Calculated properties

Crystal  Space group  Method  Theoretical direct gap E$_g$^dir [eV]
Na2UTi2S6  C2/m  HSE06  1.19